First-principles data

r²SCAN predicts that Ag1 Ga2 Pr1 (R-3m, #166) has a ΔH_f of -0.48 eV/atom.